Compound	Symmetry	Case	experiment	Theory	Remark	Average electron effective mass [m_0]
C2H6S2	No. 19	+3% shear deformation between [100] and [010]	-	rVV10	doubtful: the result may have an error that comes from the set-up or the analysis	1.53
Li3AsS3Te	No. 160	-	-	TASK	-	0.81
Ga2SiGeO6	No. 157	at 12 GPa	-	DFT (r2SCAN)	-	0.38
C4Cl6	No. 166	at 4.5 GPa	-	r2SCAN+D4	-	1.88
rubidium potassium silver antimonide (Rb2KAg3Sb2)	No. 166	-2% (10-10) biaxial strain	-	DFT (PBEsol)	doubtful	0.32
sodium copper zirconium oxide (NaCuZrO3)	No. 63	-	-	DFT (PBEsol)	-	0.99
SiP2O6F2	P-3	-0.75% biaxial strain in the (0001) plane	-	r2SCAN+D3(BJ)	-	0.54
MgCd3SSe3	P3m1	-1.5% biaxial strain in the (0001) plane	-	r2SCAN+rVV10	-	0.14
rubidium lithium gold hydride (Rb2LiAuH6)	No. 139	[100] axis strained uniaxially by -1%	-	TASK	doubtful	1.29
C28H10F8Te4	No. 14	-	-	rVV10	-	2.82
CrGaF6	P3	-	-	vdW-DF2	-	3.10
C6F8O4	No. 2	-	-	PBEsol+D3(BJ)	doubtful	5.66
MgCd4S2Se3	No. 160	-	-	DFT (r2SCAN)	-	0.14
2H-silver aluminium oxide	-	-	-	PBEsol+D3(BJ)	-	0.50
Ga3Al5P7As	No. 160	+0.75% (0001) biaxial strain	-	DFT (r2SCAN)	-	0.37
C2H16B9N	P21	-	-	DFT (LDA)	doubtful	2.02
magnesium cadmium mercury telluride (Mg2CdHgTe4)	No. 82	-3% (001) biaxial strain	-	WC	-	0.11
sodium calcium beryllium fluoride (Na2CaBe2F8)	No. 166	-	-	DFT (PBEsol)	-	0.59
ZrTa3O6	R-3	-	-	DFT (r2SCAN)	-	2.61
C18H18Br2N2O2	No. 2	-	-	mTASK	-	3.01
C14H10Ga2Cl4O4	No. 2	-	-	vdW-DF3-opt2	doubtful	4.88
C28H22O2S4	P21/c	at 2 GPa	-	HLE17	-	2.52
Li2HgSiS2Se2	Fmm2	-	-	hybrid DFT (HSE06)	-	0.22
orthorhombic tridymite (silicon(IV) oxide)	No. 20	-	SiO2 (amorphous): electron mass 0.5 m_e (film, tunnelling effective mass, thermally grown thin oxide, Fowler-Nordheim tunnelling)	hybrid DFT (HSE06)	-	0.57
gallium aluminum phosphide (Ga2AlP3)	No. 8	ε_biax = +2% in the (010) plane, all other strains zero	-	DFT (r2SCAN)	-	0.29
KSnAs	P63mc	-	-	DFT (PBEsol)	-	0.11
cesium beryllium arsenide (CsBe4As3)	No. 123	[001] axis strained uniaxially by +3%	-	hybrid DFT (HSE06)	-	0.36
weberite-type Na2NiCrF7	-	-0.5% (001) biaxial strain	-	DFT (PBEsol)	-	2.43
CuC4N6	P42/mnm	on the lattice of MnC4N6	-	DFT (LDA)	doubtful	8.12
Be2Si2P3As	No. 5	-	-	GLLB-SC	-	0.34
KCO2H	No. 63	-2% (100) biaxial strain	-	AM05	-	2.39
AgCuAl2S4	I-42m	at 15 GPa	-	hybrid DFT (HSE06)	-	0.45